monoclinic SnSi2Ge3 (space group Cm) | PBEsol | compression modulus: 71 GPa